Within r²SCAN, Co<sub>2</sub>Pd in No. 139 is found to have a (ρλ)_max (worst transport axis) of 8.80 ×10⁻¹⁶ Ω m² and a spin polarization of the current of 43 %.

ScHfZn<sub>2</sub> in No. 123 was studied in r²SCAN, where its (ρλ)_max (worst transport axis) equals 17.4 ×10⁻¹⁶ Ω m².

Within r²SCAN, YHfCo2 in P4/mmm is found to have a (ρλ)_max (worst transport axis) of 13.9 ×10⁻¹⁶ Ω m² and a spin polarization of the current of 45 %.

Ca<sub>2</sub>Zn<sub>3</sub>GaGe<sub>4</sub> in No. 115 was studied in r²SCAN, where its (ρλ)_max (worst transport axis) equals 321 ×10⁻¹⁶ Ω m².

Ba<sub>2</sub>In<sub>3</sub>Sn in No. 8 was studied in r²SCAN, where its (ρλ)_max (worst transport axis) equals 54.3 ×10⁻¹⁶ Ω m².

Within r²SCAN, Ni<sub>2</sub>PdSi in No. 63 is found to have a (ρλ)_max (worst transport axis) of 12.1 ×10⁻¹⁶ Ω m².

Within r²SCAN, Hf<sub>2</sub>Ni<sub>3</sub>Rh<sub>3</sub> in No. 47 is found to have a (ρλ)_max (worst transport axis) of 21.7 ×10⁻¹⁶ Ω m² and a spin polarization of the current of -13 %.

Y3MgAg2 in P4/mmm was studied in r²SCAN, where its (ρλ)_max (worst transport axis) equals 16.0 ×10⁻¹⁶ Ω m².

Sc<sub>5</sub>As<sub>2</sub>P<sub>2</sub> in No. 64 was studied in r²SCAN, where its (ρλ)_max (worst transport axis) equals 32.0 ×10⁻¹⁶ Ω m² and its spin polarization of the current equals 14 %.

SrInSnBi in No. 47 was studied in r2SCAN+rVV10, where its (ρλ)_max (worst transport axis) equals 17.8 ×10⁻¹⁶ Ω m².

Within r²SCAN, Sr<sub>6</sub>Pd<sub>3</sub>Ga in No. 11 is found to have a (ρλ)_max (worst transport axis) of 78.4 ×10⁻¹⁶ Ω m².

Mn<sub>4</sub>ZnInN<sub>2</sub> in No. 187 was studied in r²SCAN, where its (ρλ)_max (worst transport axis) equals 43.3 ×10⁻¹⁶ Ω m².

La<sub>2</sub>PdAg in No. 38 was studied in r²SCAN, where its (ρλ)_max (worst transport axis) equals 15.3 ×10⁻¹⁶ Ω m².

Ca<sub>8</sub>MgRh<sub>2</sub> in No. 12 was studied in r²SCAN, where its (ρλ)_max (worst transport axis) equals 30.3 ×10⁻¹⁶ Ω m².

epsilon-Ag<sub>3</sub>Sn in No. 59 was studied in r²SCAN, where its (ρλ)_max (worst transport axis) equals 14.6 ×10⁻¹⁶ Ω m².

Nb<sub>2</sub>FePd in No. 123 was studied in r²SCAN, where its (ρλ)_max (worst transport axis) equals 13.8 ×10⁻¹⁶ Ω m² and its spin polarization of the current equals 17 %.

Mg<sub>2</sub>AgIn in No. 123 was studied in r²SCAN, where its (ρλ)_max (worst transport axis) equals 11.0 ×10⁻¹⁶ Ω m².

Within r²SCAN, LuNpPO in Pmc21 is found to have a (ρλ)_max (worst transport axis) of 227 ×10⁻¹⁶ Ω m².

Within r²SCAN, LaIr<sub>2</sub>GeP in No. 129 is found to have a (ρλ)_max (worst transport axis) of 33.3 ×10⁻¹⁶ Ω m².

FeNiSi<sub>2</sub> in No. 8 was studied in r²SCAN, where its (ρλ)_max (worst transport axis) equals 85.4 ×10⁻¹⁶ Ω m².

Zr2RhIr3Si4 in P-4m2 was studied in r²SCAN, where its (ρλ)_max (worst transport axis) equals 27.8 ×10⁻¹⁶ Ω m².

LaMg<sub>3</sub>Zn<sub>3</sub> in No. 176 was studied in r²SCAN, where its (ρλ)_max (worst transport axis) equals 21.7 ×10⁻¹⁶ Ω m².

Within r²SCAN, HfPt<sub>4</sub>Al<sub>3</sub> in No. 166 is found to have a (ρλ)_max (worst transport axis) of 19.0 ×10⁻¹⁶ Ω m².

Within r²SCAN, La<sub>3</sub>RuCu in No. 2 is found to have a (ρλ)_max (worst transport axis) of 36.8 ×10⁻¹⁶ Ω m².